DFT results

Within r²SCAN, an O atom (bonded to 1 In and 3 Zn; 3.08 Å from the defect) at an O vacancy holding one H (charge +1; as H on metal; the missing O was bonded to 1 In and 2 Ga; nearest metals Ga at 1.8 Å, Ga at 2.0 Å, In at 2.5 Å, In at 3.2 Å and Zn at 3.2 Å) in amorphous InGaZnO₄ cooled from the melt at 270 K/ps (remark: not checked against measurements; a learned potential made the glass; includes a lasting rearrangement of the glass; without the cell's charged background, about 0.2 eV higher per unit of positive charge; with the core hole its sign may differ) is found to have an initial-state O 1s binding-energy shift (relative to its element's mean in the defect-free film) of 0.28 eV and an initial-state O 1s binding-energy shift (relative to the same atom without the defect) of 0.47 eV. Within HSE06 (partly with r²SCAN force constants) + T-matrix, Sb on the Mg site in periclase (MgO) (q = +1) (remark: not checked against measurements; the defect's scattering is probably a little low; a weak resonance can come from the cell's size) is found to have a resonant phonon-scattering frequency of 4.0 THz. Within r²SCAN+rVV10, a shorted metal-ferroelectric-metal structure of Pca2_1 Hf₀.₅Zr₀.₅O₂(001) with Ti-terminated TiN(111) as top and bottom electrodes (8 cation planes thick, ordered alloy, rock-salt TiN strained to fit the film, abrupt single-domain model, polarization counted from cubic fluorite, with 1/2 O removed for each outermost cation at its top interface, polarized toward the top interface) (remark: not checked against measurements; the film became distorted at an interface; the reference film became distorted at an interface) is found to have a shift of the top interface's electron barrier from the stoichiometric interface's of 0.12 eV. Within transition-state theory on HSE06-D3(BJ)//r²SCAN+rVV10, the reaction B(CH3)3(g) → B(CH3)2* + CH3* (dissociative adsorption) at two neighbouring rebonded atoms at a step's foot (bare Si and bare Si) on otherwise H-terminated Si(001)-(2×1) with rebonded SB steps (surface cell area 4.73 nm²) (remark: r2SCAN+rVV10 missed its lab check on barriers) is found to have a log10 of the rate constant of crossing the barrier in s⁻¹ (from the adsorbed state, 800 °C) of 11.7 and a log10 of the rate constant of crossing the barrier in s⁻¹ (from the adsorbed state, 1000 °C) of 11.8.